* hexagonal CaAuAs in P63/mmc, T = 300 K: r²SCAN (remark: metallic, and in good metals electrons carry most of the heat; the lattice part leaves out scattering by electrons, so may be too high) lattice thermal conductivity along the a axis 2.2 W/(m K), lattice thermal conductivity along the b axis 2.2 W/(m K), LTC along the c-axis 1.0 W/(m K)
* orthorhombic ScGa2 in Imma: r²SCAN SC transition temperature (mu star = 0.10) 0.95 K, SC transition temperature (mu star = 0.16) 0.15 K
* rhombohedral InBS2 in R-3m: r²SCAN averaged In self-IFC 23 N/m, averaged B self-IFC 244 N/m, averaged S self-IFC 180 N/m
* rhombohedral TaVC2 in R-3m: r²SCAN % change in a per 1% change in cell volume 0.34, percentage change in lattice constant c for a volume change of 1% 0.32
* hexagonal WNiP2 in P63/mmc: HSE06 with spin–orbit coupling equilibrium electron-hole pair density of the undoped crystal at 300 K 1.3e+21 cm^-3, equilibrium electron-hole pair density of the undoped crystal at 600 K 1.4e+21 cm^-3, equilibrium electron-hole pair density of the undoped crystal at 900 K 1.5e+21 cm^-3
* La5AgS8 in I-4: r²SCAN ω_LO,max 300 1/cm
* CuMgAuO4 in Imma: r²SCAN optical dielectric constant 5.66, ε_ion 2.50, refractive index (RI) 2.38, linear birefringence 0.684, R (below E_g) 0.167, electronic polarisability 13.6 Å³ per formula unit
* orthorhombic Mg2C3 in Pnnm: r²SCAN energy above the convex hull 59 meV atom⁻¹, crystal binding energy relative to isolated atoms 5.19 eV atom⁻¹, crystal density 2.24 g/cm³; vs lab value: density 2.204 g/cm³ (X-ray)